Simulation summary

(110) CrRh surface (P4/mmm), 9.2 Å thick by r2SCAN meta-GGA (remark: doubtful: the reference from which the result counts may be unsound) → surface energy per unit area 1.6 J m⁻²
(11-20) Ba2MgAu6Si surface (R-3m), 10.1 Å thick by DFT-LDA (remark: doubtful: it includes the strain energy of another functional's geometry) → surface energy per unit area 1.0 J m⁻²
(11-20) SnGe4S2Te3 surface (R3m), 6.1 Å thick by SOGGA (remark: doubtful: it includes the strain energy of another functional's geometry) → surface energy per unit area 0.4 J m⁻²
(010) Y6Bi3TeSe2 surface (C2/m), 12.8 Å thick by r2SCAN meta-GGA → surface energy per unit area 1.0 J m⁻²
(11-20) cesium strontium bromide surface (R3c), 12.5 Å thick by DFT (PBEsol) → surface energy per unit area 0.2 J m⁻²
Rb2BaSn2Se4 (C2/m), (100) surface, 8.1 Å film by MS2 (remark: doubtful: it includes the strain energy of another functional's geometry) → surface energy per unit area 0.2 J m⁻²
(11-20) FrLuS2 surface (P6_3/mmc), 6.0 Å thick by HSE12 (remark: doubtful: it includes the strain energy of another functional's geometry) → surface energy per unit area 0.6 J m⁻²
HgZn2Te3 (P3m1), (11-20) surface, 4.4 Å film by DFT-LDA (remark: doubtful: it includes the strain energy of another functional's geometry) → surface energy per unit area 0.3 J m⁻²
(110) Sr5AgZn4 surface (P4/mmm), 10.7 Å thick by PET-OMAD-S (machine-learned potential) → surface energy per unit area 0.5 J m⁻²
(11-20) LaPdAuAg surface (R3m), 6.9 Å thick by r2SCAN meta-GGA → surface energy per unit area 1.0 J m⁻²
LaPtGe2 (Cmcm), (001) surface, 4.4 Å film by PET-OMAD-S (machine-learned potential) → surface energy per unit area 1.0 J m⁻²
(010) Fe2GeO5 surface (Cmcm), 9.8 Å thick by rigid-ion Morse (force field) → surface energy per unit area 2.5 J m⁻²
(11-20) TaNiSi surface (R-3m), 3.9 Å thick by r²SCAN+rVV10 → surface energy per unit area 2.3 J m⁻²
Pd5Sn2 (Ibam), (110) surface, 11.5 Å film by DFT (PBEsol) → surface energy per unit area 1.2 J m⁻²
(110) AuSn4 surface (I4_1/a), 4.4 Å thick by r2SCAN meta-GGA → surface energy per unit area 0.4 J m⁻²
(11-20) Ga2Al2NP3 surface (P3m1), 7.3 Å thick by SevenNet-l3i5+D3(BJ) (machine-learned potential) → surface energy per unit area 0.6 J m⁻²
(010) Cu2CdSiS3Se surface (Cm), 15.5 Å thick by r²SCAN+D3(BJ)-ATM → surface energy per unit area 0.7 J m⁻²
(010) TcP3 surface (Pnma), 7.7 Å thick by r2SCAN meta-GGA → surface energy per unit area 1.6 J m⁻²
(110) MgTiAuAg surface (F-43m), 11.4 Å thick by DFT (PBEsol) → surface energy per unit area 1.4 J m⁻²
NbW2 (Cmmm), (100) surface, 6.4 Å film by PET-OMAD-S (machine-learned potential) → surface energy per unit area 3.7 J m⁻²
(10-11) NiSn surface (P6/mmm), 8.3 Å thick by r2SCAN meta-GGA → surface energy per unit area 1.2 J m⁻²
Ti2VFe (P4/mmm), (110) surface, 6.2 Å film by DFT (PBEsol) (remark: doubtful) → surface energy per unit area 2.4 J m⁻²
(100) BeZn3S4 surface (I-42m), 7.8 Å thick by DFT (PBEsol) → surface energy per unit area 1.4 J m⁻²
(100) InTeS surface (Cmcm), 7.8 Å thick by DFT (PBEsol) → surface energy per unit area 0.6 J m⁻²
(001) BaPdGe surface (P2_13), 6.7 Å thick by HISS (remark: doubtful: it includes the strain energy of another functional's geometry) → surface energy per unit area 0.8 J m⁻²
PtSbSe (P3m1), (11-20) surface, 7.8 Å film by r²SCAN+SOC (remark: doubtful: it includes the strain energy of another functional's geometry) → surface energy per unit area 0.8 J m⁻²
(001) YScSn surface (P4/nmm), 8.1 Å thick by r2SCAN meta-GGA → surface energy per unit area 0.8 J m⁻²
(10-10) LaY2In6 surface (P6/mmm), 14.7 Å thick by DFT (PBEsol) → surface energy per unit area 0.8 J m⁻²
(110) Ti3TaNb surface (C2/m), 12.8 Å thick by HISS (remark: doubtful: it includes the strain energy of another functional's geometry) → surface energy per unit area 2.4 J m⁻²
(100) Sc5SiS5 surface (C2/m), 16.5 Å thick by HSE06 hybrid DFT (remark: doubtful: it includes the strain energy of another functional's geometry) → surface energy per unit area 1.6 J m⁻²
LaYPdCu (F-43m), (110) surface, 5.0 Å film by PET-OMat-S (machine-learned potential) → surface energy per unit area 0.6 J m⁻²
(110) Hf2NbGe surface (P4/mmm), 7.4 Å thick by vdW-DF3-opt2 (remark: doubtful: it includes the strain energy of another functional's geometry) → surface energy per unit area 1.9 J m⁻²